Simulation summary

According to HSE06, MoVS<sub>3</sub>Se (Pm) has a theoretical energy gap of 0.00 eV.

At the GAM level, WVSi<sub>3</sub>C<sub>5</sub> (P3m1) shows a theoretical energy gap of 0.00 eV.

According to r2SCAN, Ru5Ge (Cmmm) (+1.5% shear strain between [001] and [100]) has a theoretical energy gap of 0.00 eV.

At the B3PW91 level, LaGaH<sub>4</sub>F<sub>2</sub> (I4/mmm) shows a theoretical energy gap of 3.26 eV.

At the TPSSh level, FePtAs6 (C2/m) (remark: doubtful) shows a theoretical energy gap of 0.28 eV.

At the SCAN level, BaAg<sub>2</sub>SiSe<sub>2</sub>Te<sub>2</sub> (Fmm2) (uniaxial strain ∥ [001]: +3%) shows a theoretical energy gap of 0.74 eV.

According to BEEF-vdW, Cu<sub>2</sub>CdGeSe<sub>2</sub>Te<sub>2</sub> (Fmm2) (uniaxial strain ∥ [100]: -2.4%) has a theoretical energy gap of 0.00 eV.

At the r²SCAN+rVV10 level, CSe<sub>2</sub> (carbon diselenide) (Cmce) (P = 2 GPa) shows a theoretical energy gap of 1.93 eV.